r2SCAN+rVV10 gives orthorhombic TeF4 (1 0 2) in #19 (terminated by F over half a plane of F, TeF3 (out of Te2F3), F, F, Te2F2 (out of Te2F3), F, half a plane of F and F, from the bulk band edges) an ionization energy of 8.56 eV.
r2SCAN+rVV10 predicts that monoclinic Sb3AsTe6 (1 0 -1) in #11 (terminated by Te over Sb, Te and Sb, from the bulk band edges) has an ionization energy of 4.61 eV.